Calculations on a Si dangling bond (backed by two Si and one O) with P in place of the Si near the interface of La-doped HfO2/SiO2 on Si(001) (0.4 Å inside the Si from interface 4, where its bottom (001) surface meets SiO2) with HSE06 (remark: one site in one model; one charge is only metastable; this method missed its lab check) yield a defect level (0/-2) above EV of silicon of 2.04 eV.
Calculations on a Si vacancy near the interface of Si4O5N2 on Si(001) (1.8 Å into the Si from interface 2, at a site bonded to 4 Si) with r2SCAN (remark: one site in one model; includes a wider rearrangement of the stack; not converged with the cell's size; the same calculation in HSE06 missed its lab check) yield a defect level (0/-1) above EV of silicon of 0.44 eV.